crystal  space group  case  method  remark  top zone-centre optical mode [cm^-1]
Mn2B (dimanganese boride)  I4/mcm  +1% biaxial strain parallel to (100)  DFT (PBEsol)  without LO-TO splitting  630
BaBi2ZrO6  R-3  -  DFT (PBEsol)  without LO-TO splitting  625
Rb4SSe  P4/mmm  -  vdW-DF-cx  without LO-TO splitting  168
Rh2NiCu4  I4/mmm  -  HSE06 hybrid DFT  doubtful: the cell isn't fully relaxed; without LO-TO splitting  290
LiY2AuO2Te2  P-4m2  -  r2SCAN meta-GGA  without LO-TO splitting  471
HfCuGe  P63/mmc  -  r2SCAN meta-GGA  without LO-TO splitting  280
CaAgSeCl  R-3m  +3% biaxial strain parallel to (0001), zero out-of-plane strain  MACE-MPA-0+D3(BJ) (machine-learned potential)  without LO-TO splitting  244
NaLi2InP2  P-3m1  -  r2SCAN meta-GGA  without LO-TO splitting  462
Ru2Ga3  I4/mmm  +1.5% uniaxial strain along [100], other dimensions held  r2SCAN meta-GGA  without LO-TO splitting  237
CaPd2Sn  R-3m  -  r2SCAN meta-GGA  without LO-TO splitting  215
Nb6Cu3Ag  Amm2  -1.5% biaxial strain in the (010) plane  r2SCAN meta-GGA  without LO-TO splitting  258
ZnGaAlS2O2  C2  +2% biaxial strain parallel to (001), zero out-of-plane strain  r2SCAN meta-GGA  without LO-TO splitting  683